Experimentally, unstrained Zn2GeO4 (R-3) has a band gap of 4.68 eV. Within HSE06, orthorhombic Zn2GeO4 (Cmmm, no. 65) (lattice parameters set to Zn2SnO4 values) is found to have a calculated bandgap energy of 2.2 eV.
tetragonal GaAl2P2As (I-4m2, no. 119) was studied in PBEsol, where its enthalpy of formation equals -0.5 eV atom⁻¹.
Within r2SCAN, rhombohedral calcium nickel oxide CaNi4O8 (R-3m, no. 166) (under uniaxial strain of -0.5% in the [0001] direction) (remark: without LO-TO splitting) is found to have a highest-frequency Γ mode without LO–TO splitting of 643 cm^-1.
orthorhombic Zn2Sn2SSe2Te (Pmm2, no. 25) was studied in PBEsol, where its calculated bandgap energy equals 0.0 eV.
Within PBEsol, monoclinic BaAgAuSiSe4 (C2, no. 5) is found to have a bulk modulus B of 36 GPa.
tetragonal Nb-Au compound NbAu4 (I4/m, no. 87) (under uniaxial strain of -0.8% in the [001] direction) was studied in HSEsol, where its calculated bandgap energy equals 0.0 eV.
Within r2SCAN+rVV10, cubic barium iron tantalum oxide Ba2FeTaO6 (Fm-3m, no. 225) (remark: not the ground state) is found to have a largest on-site spin moment of 4.087 μB.
Within PET-MAD-S 1.6 (machine-learned potential), rhombohedral lutetium gallium telluride Lu2GaTe (R-3m, no. 166) is found to have an enthalpy of formation of -0.9 eV atom⁻¹.